Relaxed structures from a DFT study of MgCp2 adsorbed on bare hexagonal La2O3(0001)

They can include metastable forms and reference structures, such as a clean host or a free molecule. Learned potentials proposed many of the starting structures, and made any amorphous part.

A slab (C10H10La36MgO54), relaxed in r2SCAN+rVV10 with the first 45 atoms held:
111
Lattice="11.7859 0 0 -5.893 10.2069 0 0 0 31" pbc="T T F"
O 1.963 1.134 5
O 5.891 1.134 5
O 9.82 1.134 5
O -0.001 4.536 5
O 3.927 4.536 5
O 7.856 4.536 5
O -1.966 7.938 5
O 1.963 7.938 5
O 5.891 7.938 5
La -0.001 2.267 5.603
La 3.928 2.267 5.603
La 7.856 2.267 5.603
La -1.965 5.67 5.603
La 1.963 5.67 5.603
La 5.892 5.67 5.603
La -3.93 9.072 5.603
La -0.001 9.072 5.603
La 3.928 9.072 5.603
O 3.926 0 7.106
O 7.855 0 7.106
O 11.784 0 7.106
O 1.962 3.402 7.106
O 5.891 3.402 7.106
O 9.819 3.402 7.106
O -0.002 6.805 7.106
O 3.926 6.805 7.106
O 7.855 6.805 7.106
La 1.96 1.131 8.585
La 5.888 1.131 8.585
La 9.817 1.131 8.585
La -0.005 4.533 8.585
La 3.924 4.533 8.585
La 7.853 4.533 8.585
La -1.969 7.936 8.585
La 1.96 7.936 8.585
La 5.888 7.936 8.585
O -0.004 2.265 9.241
O 3.924 2.265 9.241
O 7.853 2.265 9.241
O -1.968 5.668 9.241
O 1.96 5.668 9.241
O 5.889 5.668 9.241
O -3.933 9.07 9.241
O -0.004 9.07 9.241
O 3.924 9.07 9.241
O 1.954 1.099 10.98
O 9.812 1.141 11.049
O 7.867 4.513 11.012
O -2.013 7.95 10.982
O 5.919 7.961 10.979
O 5.91 1.149 11.051
O 0.008 4.536 11.084
O 3.896 4.539 11.108
O 1.965 7.912 11.101
La 0.023 2.248 11.697
La 3.896 2.229 11.673
La 7.862 2.277 11.681
La -1.974 5.693 11.694
La 5.912 5.692 11.67
La -3.933 9.079 11.675
La -0.043 9.056 11.696
La 3.956 9.062 11.684
La 1.937 5.666 11.75
O 1.99 3.105 13.129
O -0.305 6.963 13.121
O 3.946 0.01 13.153
O 5.92 3.508 13.249
O 7.785 6.714 13.234
O 4.252 6.907 13.173
O 1.973 10.179 13.241
O 5.873 10.183 13.171
O -1.969 3.45 13.254
O 1.925 5.688 14.349
La 3.925 4.492 14.516
La 1.979 1.149 14.703
La 5.907 1.133 14.685
La 9.819 1.127 14.692
La -0.069 4.506 14.722
La 7.877 4.528 14.726
La -1.941 7.931 14.715
La 1.97 8.014 14.689
La 5.893 7.969 14.656
O -0.018 2.253 15.312
O 3.967 2.284 15.291
O 7.863 2.265 15.31
O -3.922 9.075 15.256
O 0.01 9.099 15.338
O 3.943 9.09 15.342
O -1.977 5.659 15.378
O 5.834 5.646 15.629
H 4.053 6.995 17.191
H 3.942 4.124 17.259
C 3.158 4.886 17.285
C 3.214 6.31 17.307
C 1.805 4.507 17.429
H 1.447 3.489 17.512
Mg 5.642 5.475 17.507
C 1.031 5.676 17.531
C 1.899 6.786 17.468
H 1.617 7.824 17.609
H 8.276 3.784 17.662
H -0.037 5.72 17.707
H -3.23 6.445 17.934
C 7.65 4.441 18.254
C 7.806 5.837 18.418
C 6.557 4.02 19.058
H 6.208 3.004 19.174
C 6.807 6.287 19.319
C 6.041 5.16 19.725
H 6.679 7.3 19.674
H 5.218 5.168 20.424

A slab (C10H10La36MgO54), relaxed in r2SCAN+rVV10 with the first 45 atoms held:
111
Lattice="11.7859 0 0 -5.893 10.2069 0 0 0 31" pbc="T T F"
O 1.963 1.134 5
O 5.891 1.134 5
O 9.82 1.134 5
O -0.001 4.536 5
O 3.927 4.536 5
O 7.856 4.536 5
O -1.966 7.938 5
O 1.963 7.938 5
O 5.891 7.938 5
La -0.001 2.267 5.603
La 3.928 2.267 5.603
La 7.856 2.267 5.603
La -1.965 5.67 5.603
La 1.963 5.67 5.603
La 5.892 5.67 5.603
La -3.93 9.072 5.603
La -0.001 9.072 5.603
La 3.928 9.072 5.603
O 3.926 0 7.106
O 7.855 0 7.106
O 11.784 0 7.106
O 1.962 3.402 7.106
O 5.891 3.402 7.106
O 9.819 3.402 7.106
O -0.002 6.805 7.106
O 3.926 6.805 7.106
O 7.855 6.805 7.106
La 1.96 1.131 8.585
La 5.888 1.131 8.585
La 9.817 1.131 8.585
La -0.005 4.533 8.585
La 3.924 4.533 8.585
La 7.853 4.533 8.585
La -1.969 7.936 8.585
La 1.96 7.936 8.585
La 5.888 7.936 8.585
O -0.004 2.265 9.241
O 3.924 2.265 9.241
O 7.853 2.265 9.241
O -1.968 5.668 9.241
O 1.96 5.668 9.241
O 5.889 5.668 9.241
O -3.933 9.07 9.241
O -0.004 9.07 9.241
O 3.924 9.07 9.241
O 1.997 1.143 10.981
O 5.859 1.157 10.978
O 3.913 4.481 10.983
O -0.024 4.553 11.033
O -1.973 7.92 11.046
O 9.807 1.099 11.072
O 7.894 4.535 11.066
O 1.974 7.944 11.097
O 5.87 7.964 11.088
La 7.829 2.242 11.688
La 0.015 2.255 11.687
La 3.925 2.256 11.676
La 1.985 5.643 11.679
La -1.957 5.679 11.682
La 5.864 5.652 11.688
La -3.929 9.104 11.685
La -0.013 9.113 11.676
La 3.918 9.068 11.759
O 7.588 0.157 13.123
O 3.938 6.47 13.095
O 0.255 0.219 13.194
O 1.838 3.367 13.235
O 5.92 3.438 13.183
O 0.038 6.828 13.213
O 7.784 6.839 13.219
O -1.965 10.191 13.169
O -1.844 3.264 13.294
O 3.908 9.042 14.346
La 1.859 7.886 14.577
La 1.98 1.116 14.698
La 5.9 1.13 14.7
La 9.794 1.158 14.7
La 0.011 4.525 14.704
La 7.831 4.535 14.682
La 3.946 4.564 14.693
La -1.955 7.947 14.666
La 5.984 7.918 14.668
O 3.929 2.277 15.245
O -1.973 5.667 15.194
O 7.862 2.284 15.321
O 1.958 5.696 15.28
O -3.884 9.058 15.305
O 0.002 9.055 15.328
O 5.911 5.693 15.358
O -0.015 2.239 15.686
H 4.201 7.943 16.854
H 2.478 10.001 17.108
H -0.241 5.604 17.213
C 4.424 8.907 17.305
C 3.514 9.981 17.433
Mg -0.148 2.391 17.597
H 2.182 4.516 17.641
C -0.003 4.809 17.907
C 5.596 9.223 18.002
H 6.471 8.597 18.105
C 1.278 4.268 18.174
C 10.006 0.749 18.258
C 11.311 0.279 18.604
H 9.485 1.592 18.7
C -0.913 4.277 18.858
H -1.961 4.526 18.938
C 1.16 3.399 19.284
H 0.173 0.696 19.366
H 1.966 2.846 19.745
C -0.192 3.418 19.716
H -0.601 2.864 20.548

A slab (C10H10La36MgO54), relaxed in r2SCAN+rVV10 with the first 45 atoms held:
111
Lattice="11.7859 0 0 -5.893 10.2069 0 0 0 31" pbc="T T F"
O 1.963 1.134 5
O 5.891 1.134 5
O 9.82 1.134 5
O -0.001 4.536 5
O 3.927 4.536 5
O 7.856 4.536 5
O -1.966 7.938 5
O 1.963 7.938 5
O 5.891 7.938 5
La -0.001 2.267 5.603
La 3.928 2.267 5.603
La 7.856 2.267 5.603
La -1.965 5.67 5.603
La 1.963 5.67 5.603
La 5.892 5.67 5.603
La -3.93 9.072 5.603
La -0.001 9.072 5.603
La 3.928 9.072 5.603
O 3.926 0 7.106
O 7.855 0 7.106
O 11.784 0 7.106
O 1.962 3.402 7.106
O 5.891 3.402 7.106
O 9.819 3.402 7.106
O -0.002 6.805 7.106
O 3.926 6.805 7.106
O 7.855 6.805 7.106
La 1.96 1.131 8.585
La 5.888 1.131 8.585
La 9.817 1.131 8.585
La -0.005 4.533 8.585
La 3.924 4.533 8.585
La 7.853 4.533 8.585
La -1.969 7.936 8.585
La 1.96 7.936 8.585
La 5.888 7.936 8.585
O -0.004 2.265 9.241
O 3.924 2.265 9.241
O 7.853 2.265 9.241
O -1.968 5.668 9.241
O 1.96 5.668 9.241
O 5.889 5.668 9.241
O -3.933 9.07 9.241
O -0.004 9.07 9.241
O 3.924 9.07 9.241
O 1.997 1.143 10.988
O 5.863 1.156 11.003
O 3.898 4.488 10.986
O -0.011 4.556 11.006
O -1.979 7.92 11.016
O 9.801 1.103 11.081
O 7.897 4.527 11.064
O 1.977 7.933 11.076
O 5.873 7.975 11.103
La 7.826 2.246 11.697
La 0.015 2.268 11.688
La 3.926 2.264 11.687
La 1.972 5.646 11.679
La 5.861 5.643 11.674
La -1.941 5.678 11.676
La -3.912 9.107 11.678
La -0.018 9.089 11.669
La 3.904 9.068 11.755
O 7.644 0.052 13.092
O 5.882 3.487 13.105
O 3.947 6.534 13.081
O 0.223 0.225 13.222
O 1.8 3.359 13.238
O -0.006 6.828 13.192
O 7.836 6.835 13.228
O -1.97 10.144 13.161
O -1.781 3.348 13.28
La 5.895 1.103 14.637
La 7.856 4.571 14.649
La 1.876 7.906 14.567
La 5.993 7.913 14.616
O 3.939 9.026 14.573
La 1.959 1.127 14.71
La 9.818 1.17 14.71
La 0.004 4.522 14.728
La 3.96 4.586 14.664
La -1.958 7.944 14.699
O 3.957 2.268 15.119
O 7.83 2.309 15.124
O 1.966 5.707 15.225
O -1.958 5.668 15.278
O 5.919 5.698 15.323
O -3.911 9.074 15.335
O 0.003 9.06 15.32
O -0.056 2.235 15.732
H 2.419 10.006 16.671
H 2.928 3.201 16.926
C 9.08 0.197 17.328
H 4.718 8.781 17.385
H 1.187 5.218 17.454
Mg 0.076 2.278 17.677
C 4.38 9.756 17.714
C 2.25 3.286 17.765
H 8.151 2.102 17.985
C 1.306 4.31 18.031
C 8.964 1.395 18.055
C 10.897 0.336 18.698
C 2.186 2.341 18.817
H 2.798 1.456 18.913
C 10.073 1.488 18.916
H -0.022 0.053 19.28
C 0.672 3.999 19.261
H 10.2 2.218 19.703
C 1.218 2.792 19.746
H -0.082 4.598 19.751
H 0.934 2.289 20.659

A slab (C10H10La36MgO54), relaxed in r2SCAN+rVV10 with the first 45 atoms held:
111
Lattice="11.7859 0 0 -5.893 10.2069 0 0 0 31" pbc="T T F"
O 1.963 1.134 5
O 5.891 1.134 5
O 9.82 1.134 5
O -0.001 4.536 5
O 3.927 4.536 5
O 7.856 4.536 5
O -1.966 7.938 5
O 1.963 7.938 5
O 5.891 7.938 5
La -0.001 2.267 5.603
La 3.928 2.267 5.603
La 7.856 2.267 5.603
La -1.965 5.67 5.603
La 1.963 5.67 5.603
La 5.892 5.67 5.603
La -3.93 9.072 5.603
La -0.001 9.072 5.603
La 3.928 9.072 5.603
O 3.926 0 7.106
O 7.855 0 7.106
O 11.784 0 7.106
O 1.962 3.402 7.106
O 5.891 3.402 7.106
O 9.819 3.402 7.106
O -0.002 6.805 7.106
O 3.926 6.805 7.106
O 7.855 6.805 7.106
La 1.96 1.131 8.585
La 5.888 1.131 8.585
La 9.817 1.131 8.585
La -0.005 4.533 8.585
La 3.924 4.533 8.585
La 7.853 4.533 8.585
La -1.969 7.936 8.585
La 1.96 7.936 8.585
La 5.888 7.936 8.585
O -0.004 2.265 9.241
O 3.924 2.265 9.241
O 7.853 2.265 9.241
O -1.968 5.668 9.241
O 1.96 5.668 9.241
O 5.889 5.668 9.241
O -3.933 9.07 9.241
O -0.004 9.07 9.241
O 3.924 9.07 9.241
O 1.994 1.117 11.043
O 9.794 1.123 11.006
O 5.897 1.16 11.049
O 3.882 4.516 11.044
O -0.021 4.558 11.016
O 1.985 7.928 10.984
O 5.873 7.982 11.031
O 7.905 4.511 11.062
O -1.987 7.908 11.051
La 7.868 2.249 11.703
La -0.006 2.262 11.687
La 3.934 2.264 11.692
La -1.95 5.669 11.715
La 1.93 5.688 11.679
La 5.887 5.674 11.663
La -3.933 9.06 11.689
La 0.018 9.056 11.666
La 3.896 9.087 11.682
O 5.893 3.545 13.112
O 7.691 6.771 13.102
O 0.098 6.889 13.11
O -1.895 10.142 13.14
O 1.927 10.115 13.121
O -1.74 3.225 13.246
O 3.925 6.793 13.189
O -0.031 0.154 13.252
O 1.785 3.367 13.254
La 5.897 1.074 14.595
La 3.91 4.575 14.635
La 7.737 4.58 14.597
La 5.859 7.928 14.645
La -1.924 7.974 14.59
La 1.969 1.122 14.703
La 0.008 4.479 14.732
La 1.954 7.939 14.68
La 9.863 1.162 14.753
O -1.982 5.704 14.905
O 7.812 2.256 15.028
O 3.968 2.283 15.059
O -3.925 9.023 15.117
O 1.94 5.661 15.285
O 5.851 5.684 15.329
O 0.003 9.064 15.324
O 3.921 9.092 15.267
O 0.117 2.203 15.721
H 9.417 3.737 16.169
H -3.818 9.9 17.139
H 3.346 2.096 17.199
C 9.702 3.562 17.187
H -0.824 5.349 17.638
H 8.719 1.618 17.652
Mg 0.212 2.203 17.712
C 1.948 0.483 17.869
C 2.615 1.736 17.911
C 9.417 2.398 17.927
C -1.188 4.368 17.917
C 1.142 0.382 19.031
C 2.219 2.397 19.098
C 10.108 2.504 19.157
C -0.952 3.718 19.152
H -5.364 9.741 19.304
H 2.563 3.369 19.425
C 1.331 1.552 19.795
H 10.055 1.801 19.975
H -0.354 4.1 19.966
H 0.85 1.778 20.735

A slab (C10H10La36MgO54), relaxed in r2SCAN+rVV10 with the first 45 atoms held:
111
Lattice="11.7859 0 0 -5.893 10.2069 0 0 0 31" pbc="T T F"
O 1.963 1.134 5
O 5.891 1.134 5
O 9.82 1.134 5
O -0.001 4.536 5
O 3.927 4.536 5
O 7.856 4.536 5
O -1.966 7.938 5
O 1.963 7.938 5
O 5.891 7.938 5
La -0.001 2.267 5.603
La 3.928 2.267 5.603
La 7.856 2.267 5.603
La -1.965 5.67 5.603
La 1.963 5.67 5.603
La 5.892 5.67 5.603
La -3.93 9.072 5.603
La -0.001 9.072 5.603
La 3.928 9.072 5.603
O 3.926 0 7.106
O 7.855 0 7.106
O 11.784 0 7.106
O 1.962 3.402 7.106
O 5.891 3.402 7.106
O 9.819 3.402 7.106
O -0.002 6.805 7.106
O 3.926 6.805 7.106
O 7.855 6.805 7.106
La 1.96 1.131 8.585
La 5.888 1.131 8.585
La 9.817 1.131 8.585
La -0.005 4.533 8.585
La 3.924 4.533 8.585
La 7.853 4.533 8.585
La -1.969 7.936 8.585
La 1.96 7.936 8.585
La 5.888 7.936 8.585
O -0.004 2.265 9.241
O 3.924 2.265 9.241
O 7.853 2.265 9.241
O -1.968 5.668 9.241
O 1.96 5.668 9.241
O 5.889 5.668 9.241
O -3.933 9.07 9.241
O -0.004 9.07 9.241
O 3.924 9.07 9.241
O 5.895 1.099 10.979
O 9.822 1.141 11.05
O -0.018 4.513 11.012
O -1.924 7.95 10.983
O 1.928 7.961 10.979
O 1.939 1.149 11.052
O 3.952 4.538 11.109
O 7.841 4.536 11.084
O 5.883 7.912 11.1
La 3.953 2.229 11.673
La 7.825 2.248 11.697
La -0.014 2.277 11.681
La -1.963 5.693 11.694
La 1.936 5.692 11.67
La 5.912 5.666 11.75
La -3.895 9.056 11.696
La -0.004 9.079 11.674
La 3.892 9.062 11.684
O 5.859 3.106 13.129
O -3.634 6.963 13.121
O 3.902 0.01 13.154
O 0.063 6.711 13.235
O 3.597 6.907 13.172
O 1.975 10.184 13.171
O 5.875 10.18 13.24
O -1.967 3.451 13.255
O 1.926 3.509 13.251
O 5.923 5.688 14.35
La 3.922 4.493 14.515
La 1.941 1.133 14.684
La 5.869 1.15 14.702
La 9.815 1.128 14.691
La -0.028 4.527 14.729
La 7.916 4.506 14.722
La -1.997 7.933 14.713
La 1.955 7.969 14.655
La 5.877 8.014 14.688
O -0.015 2.264 15.312
O 3.881 2.284 15.291
O 7.865 2.253 15.311
O -3.947 9.1 15.337
O -0.016 9.075 15.255
O 3.904 9.091 15.341
O -1.963 5.66 15.378
O 2.015 5.648 15.63
H 3.801 7.003 17.187
H 3.905 4.13 17.257
C 4.691 4.891 17.283
C 4.638 6.315 17.305
C 6.043 4.509 17.429
H 6.398 3.49 17.515
Mg 2.21 5.481 17.509
C 6.819 5.676 17.531
C 5.955 6.788 17.468
H 6.238 7.825 17.607
H -0.191 3.518 17.746
H 7.888 5.717 17.709
H -0.819 6.13 17.768
C 0.315 4.296 18.304
C -0.017 5.671 18.33
C 1.422 4.093 19.172
C 0.888 6.326 19.205
H 1.89 3.145 19.395
H 0.877 7.375 19.463
C 1.77 5.346 19.738
H 2.558 5.522 20.455

A slab (C10H10La36MgO54), relaxed in r2SCAN+rVV10 with the first 45 atoms held:
111
Lattice="11.7859 0 0 -5.893 10.2069 0 0 0 31" pbc="T T F"
O 1.963 1.134 5
O 5.891 1.134 5
O 9.82 1.134 5
O -0.001 4.536 5
O 3.927 4.536 5
O 7.856 4.536 5
O -1.966 7.938 5
O 1.963 7.938 5
O 5.891 7.938 5
La -0.001 2.267 5.603
La 3.928 2.267 5.603
La 7.856 2.267 5.603
La -1.965 5.67 5.603
La 1.963 5.67 5.603
La 5.892 5.67 5.603
La -3.93 9.072 5.603
La -0.001 9.072 5.603
La 3.928 9.072 5.603
O 3.926 0 7.106
O 7.855 0 7.106
O 11.784 0 7.106
O 1.962 3.402 7.106
O 5.891 3.402 7.106
O 9.819 3.402 7.106
O -0.002 6.805 7.106
O 3.926 6.805 7.106
O 7.855 6.805 7.106
La 1.96 1.131 8.585
La 5.888 1.131 8.585
La 9.817 1.131 8.585
La -0.005 4.533 8.585
La 3.924 4.533 8.585
La 7.853 4.533 8.585
La -1.969 7.936 8.585
La 1.96 7.936 8.585
La 5.888 7.936 8.585
O -0.004 2.265 9.241
O 3.924 2.265 9.241
O 7.853 2.265 9.241
O -1.968 5.668 9.241
O 1.96 5.668 9.241
O 5.889 5.668 9.241
O -3.933 9.07 9.241
O -0.004 9.07 9.241
O 3.924 9.07 9.241
O 1.969 1.094 10.989
O 5.896 1.149 11.015
O 9.795 1.124 11.006
O -2.002 7.944 11.005
O 5.912 7.981 10.986
O 3.882 4.526 11.1
O 7.882 4.499 11.065
O 0.011 4.561 11.079
O 1.972 7.923 11.073
La 0.002 2.246 11.688
La 3.903 2.229 11.678
La 7.858 2.236 11.677
La -1.964 5.7 11.698
La 5.896 5.703 11.674
La -3.932 9.068 11.686
La -0.026 9.073 11.668
La 3.948 9.069 11.679
La 1.951 5.686 11.751
O 7.768 6.769 13.102
O 4.161 6.907 13.08
O -0.144 6.955 13.09
O 3.975 0.026 13.16
O -0.045 0.154 13.236
O 1.873 3.095 13.225
O 5.855 3.397 13.226
O 1.932 10.195 13.189
O -1.833 3.254 13.278
La 3.995 4.456 14.619
La 7.821 4.509 14.648
O 2.005 5.676 14.599
La -1.94 7.945 14.632
La 1.941 8.018 14.566
La 1.963 1.133 14.709
La 5.888 1.116 14.7
La 9.83 1.129 14.727
La -0.035 4.509 14.714
La 5.863 7.878 14.66
O -2.018 5.665 15.107
O -3.919 9.039 15.121
O 3.894 9.043 15.214
O 3.932 2.244 15.332
O 7.857 2.255 15.282
O 5.879 5.626 15.322
O 0.008 9.067 15.32
O -0.004 2.32 15.733
H 0.372 6.495 16.681
H -5.218 9.465 16.932
C 0.406 5.63 17.337
H 2.575 5.119 17.414
H 3.941 9.939 17.43
Mg 0.014 2.179 17.677
C 1.56 4.923 17.734
C -5.645 10.004 17.767
C 10.669 0.091 18.017
C -0.697 5.126 18.05
H -1.717 5.474 17.97
C 1.182 3.988 18.714
C 1.015 0.332 18.831
H 2.088 0.254 18.939
C -0.23 4.12 18.916
C 10.6 0.793 19.247
H 1.856 3.381 19.303
C 0.124 0.935 19.749
H 9.695 1.137 19.726
H -0.807 3.64 19.693
H 0.402 1.435 20.666
